Simulation summary

MgZr2Ga2 in P4/mbm by r2SCAN -> interband ε2 (3 eV) 12, interband ε2 (5 eV) 10
V5GaC2 in Immm by r2SCAN -> interband ε2 (3 eV) 15, interband ε2 (5 eV) 11
Y6PtSe5 in C2/m by r2SCAN -> interband ε2 (0.5 eV) 43, interband ε2 (0.75 eV) 29, interband ε2 (1 eV) 21, interband ε2 (1.25 eV) 16, interband ε2 (1.5 eV) 14, interband ε2 (2 eV) 7.6
Hf6IrTe2 in P-62m by r2SCAN -> interband ε2 (3 eV) 16, interband ε2 (5 eV) 9.8